Simulation summary

Crystal; System; Method; Remark; Interaction energy (1.1 Å apart) [eV]; Interaction energy (1.2 Å apart) [eV]; Interaction energy (1.3 Å apart) [eV]; Interaction energy (1.4 Å apart) [eV]; Interaction energy (1.5 Å apart) [eV]; Interaction energy (1.6 Å apart) [eV]
an isolated pair of neutral Sc and Zn atoms; lowest electronic state found, relative to the separate atoms; scalar-relativistic PBE0; not checked against measurements; 56.73; 37.59; 25.41; 17.52; 12.18; 8.543